DFT results

Crystal & System & Theory & Remark & Result \\
\hline
gas-phase reaction SiMe3(NMe2) + NH3 → SiMe3(NH2) + HNMe2 & - & PBE0-D3(BJ) & not checked against measurements & molar enthalpy of reaction, Δ_rH_m, at 298 K 1.1 kJ mol⁻¹; molar reaction entropy Δ_rS_m at 298 K and 1 bar 24 J/(mol K) \\
vapor-phase conversion of In(CH3)3 and CH3 into In(CH2)(CH3)2 and CH4 by an abstraction mechanism & - & ωB97M-V//ωB97X-D3(BJ) & - & H(products) − H(reactants) at 298 K -19.9 kJ mol⁻¹; reaction Gibbs free energy (T = 100 °C, p = 1 bar) -18.9 kJ mol⁻¹; reaction Gibbs free energy (T = 200 °C, p = 1 bar) -18.9 kJ mol⁻¹; reaction Gibbs free energy (T = 300 °C, p = 1 bar) -18.8 kJ mol⁻¹; reaction Gibbs free energy (T = 400 °C, p = 1 bar) -18.8 kJ mol⁻¹ \\
gas-phase reaction TaBr5 → TaBr4 + Br & - & r2SCAN-D4//PBE0-D3(BJ) & not checked against measurements & 298 K enthalpy of reaction 284.0 kJ mol⁻¹ \\
gas-phase reaction BCl2(OMe) → BHCl2 + HCHO & - & ωB97M-V//PBE0-D3(BJ) & not checked against measurements & molar enthalpy of reaction, Δ_rH_m, at 298 K 224.5 kJ mol⁻¹; Gibbs free energy of reaction at 298 K and 1 bar 179 kJ mol⁻¹; Gibbs free energy of reaction at 500 K and 1 bar 147 kJ mol⁻¹; Gibbs free energy of reaction at 700 K and 1 bar 116 kJ mol⁻¹ \\
gas-phase SiH2Cl2 activation by Co(CO)3 through oxidative addition to yield Co(SiH2Cl)Cl(CO)3 & - & PBE0-D3(BJ)//ωB97X-D3(BJ) & the same calculation in ωB97M-V missed its lab check on transition metals' reaction enthalpies & H(products) − H(reactants) at 298 K -34.2 kJ mol⁻¹ \\
gas-phase ligand exchange Cu(iPr-amd) + AlCl3 → CuCl + Al(iPr-amd)Cl2 & iPr-amd: N,N'-diisopropylacetamidinate & r2SCAN-D4//ωB97X-D3(BJ) & not checked against measurements & H(products) − H(reactants) at 298 K -137.2 kJ mol⁻¹ \\
insertion GeCl4(g) + SiCl2(g) → GeCl3SiCl3(g) & - & r2SCAN-D4//ωB97X-D3(BJ) & - & H(products) − H(reactants) at 298 K -201.0 kJ mol⁻¹ \\
gas-phase reaction cyclo[C(CH3)(SiH3)CHCHCHCH] → MeCp + SiH3 & - & CCSD(T)//PBE0-D3(BJ) & - & 298 K enthalpy of reaction 279.0 kJ mol⁻¹ \\
formation of Ru(SiH2Cl)(dmbd)Cl(CO)2 by gas-phase oxidative addition of SiH2Cl2 to Ru(dmbd)(CO)2 & dmbd: 2,3-dimethylbutadiene & ωB97M-V//ωB97X-D3(BJ) & this method missed its lab check on transition metals' reaction enthalpies & H(products) − H(reactants) at 298 K -69.6 kJ mol⁻¹; reaction Gibbs free energy (T = 100 °C, p = 1 bar) -0.8 kJ mol⁻¹; reaction Gibbs free energy (T = 200 °C, p = 1 bar) 17.5 kJ mol⁻¹; reaction Gibbs free energy (T = 300 °C, p = 1 bar) 35.7 kJ mol⁻¹; reaction Gibbs free energy (T = 400 °C, p = 1 bar) 53.6 kJ mol⁻¹ \\
gas-phase reaction Ca(Me-amd)2 + H2O → Ca(OH)(Me-amd) + HMe-amd & Me-amd: N,N'-dimethylacetamidinato & ωB97M(2)//PBE0-D3(BJ) & not checked against measurements & molar enthalpy of reaction, Δ_rH_m, at 298 K 38.3 kJ mol⁻¹ \\
the gas-phase reaction Si5H12 + H2O → Si(SiH3)3(OH) + SiH4 & - & CCSD(T)//PBE0-D3(BJ) & not checked against measurements & molar enthalpy of reaction, Δ_rH_m, at 298 K -44.7 kJ mol⁻¹ \\
gas-phase reaction MoCp2Cl2 → MoCp2Cl + Cl & - & ωB97M-V//PBE0-D3(BJ) & not checked against measurements & 298 K enthalpy of reaction 275.9 kJ mol⁻¹ \\
gas-phase reaction SiHBr3 → SiBr3 + H & - & r2SCAN-D4//PBE0-D3(BJ) & not checked against measurements & 298 K enthalpy of reaction 347.3 kJ mol⁻¹ \\
gas-phase HCl activation by RhH(CO)3 through oxidative addition to yield RhH2Cl(CO)3 & - & CCSD(T)//ωB97X-D3(BJ) & the same calculation in ωB97M-V missed its lab check on transition metals' reaction enthalpies & H(products) − H(reactants) at 298 K -31.4 kJ mol⁻¹ \\
gas-phase reaction RuO4 + B(OH)(OSiH3)2 → RuO3(OB(OSiH3)2)(OH) & second reactant: a molecular model of boron's hydroxyl; surface modeled: silica & ωB97M-V//ωB97X-D3(BJ) & not checked against measurements; a species has a lower, rearranged form & H(products) − H(reactants) at 298 K 112.9 kJ mol⁻¹; reaction Gibbs free energy (T = 100 °C, p = 1 bar) 172.4 kJ mol⁻¹; reaction Gibbs free energy (T = 200 °C, p = 1 bar) 189.4 kJ mol⁻¹; reaction Gibbs free energy (T = 300 °C, p = 1 bar) 206.4 kJ mol⁻¹; reaction Gibbs free energy (T = 400 °C, p = 1 bar) 223.3 kJ mol⁻¹ \\
exchange reaction IrF6(g) + AlH3(g) → IrHF5(g) + AlH2F(g) & - & r2SCAN-D4//ωB97X-D3(BJ) & not checked against measurements; strong spin-orbit coupling is left out & H(products) − H(reactants) at 298 K -183.5 kJ mol⁻¹ \\